{"formula": "a shorted capacitor of polar (Pca21) HfO2 (111) between Ru(0001) electrodes", "case": "6 cation planes thick, hcp Ru strained to fit the film, abrupt single-domain model, polarization counted from cubic fluorite, with 1/2 O removed and 1/2 F added for each outermost cation at its top interface, at the top electrode", "xc": "LDA on r2SCAN+rVV10 geometries", "remark": "the same calculation in r2SCAN+rVV10 missed its lab check; includes any change in the interface's bonding", "ΔφBn on switching P from pointing toward the electrode to pointing away from it [eV]": -0.31}
{"formula": "(001)-oriented polar orthorhombic Hf0.5Zr0.5O2 (space group Pca2_1) between short-circuited (110)-oriented molybdenum electrodes", "case": "8 cation planes thick, ordered alloy, bcc Mo strained to fit the film, abrupt single-domain model, polarization counted from cubic fluorite, with Ta in place of the metal of the electrode's first plane at its top interface, at the top electrode", "xc": "r2SCAN+rVV10", "remark": "this method missed its lab check; includes any change in the interface's bonding", "ΔφBn on switching P from pointing toward the electrode to pointing away from it [eV]": 0.09, "effective electrode screening length (λ_eff) [angstrom]": 0.007}
{"formula": "a shorted capacitor of polar (Pca21) Hf0.5Zr0.5O2 (001) between Ta-ended TaN(111) electrodes", "case": "10 cation planes thick, ordered alloy, rock-salt TaN strained to fit the film, abrupt single-domain model, polarization counted from cubic fluorite", "xc": "TASK on r2SCAN+rVV10 geometries", "remark": "the same calculation in r2SCAN+rVV10 missed its lab check; an electrode reconstructed; includes any change in the interface's bonding", "ΔφBn on switching P from pointing toward the electrode to pointing away from it [eV]": -0.89}
{"formula": "a shorted capacitor of polar (Pca21) ZrO2 (001) between Pt(111) electrodes", "case": "8 cation planes thick, fcc Pt strained to fit the film, abrupt single-domain model, polarization counted from cubic fluorite", "xc": "PBEsol on r2SCAN+rVV10 geometries", "remark": "the same calculation in r2SCAN+rVV10 missed its lab check; the electrode is strained by up to 5.3%; an electrode reconstructed; includes any change in the interface's bonding", "ΔφBn on switching P from pointing toward the electrode to pointing away from it [eV]": -0.41}